DFT results

Within r2SCAN molecular dynamics, one impact of a neutral 50 eV Ar atom on rearranged amorphous SiO2 with F (at normal incidence onto a 0 K slab, aimed 0.1 Å from the highest Si, flight line 0.89 Å from F (height 0.8 Å above the top) and 0.10 Å from Si (depth 0.4 Å below the top)) (remark: one trajectory, not a mean; a learned potential made the glass) is found to have a kinetic energy of the atoms that stay (at the run's end, after 311 fs) of 12.38 eV, a gain in potential energy (at the run's end, after 311 fs) of 17.29 eV and an energy carried off by the damping that stands for the surrounding solid (at the run's end, after 311 fs) of 15.51 eV. Within r2SCAN molecular dynamics, one impact of a neutral 25 eV Kr atom on bare monoclinic HfO2(-111) (incident along the normal, aimed at a point 0.1 Å from the highest Hf atom, on a line that passes 1.69 Å from O at the top and 0.10 Å from Hf 0.9 Å below the top, slab at 0 K) (remark: the total energy wasn't well conserved; one trajectory, not a mean) is found to have a kinetic energy of the atoms that stay (at the run's end, after 625 fs) of 4.96 eV, a gain in potential energy (at the run's end, after 625 fs) of 5.69 eV and an energy carried off by the damping that stands for the surrounding solid (at the run's end, after 625 fs) of 9.76 eV.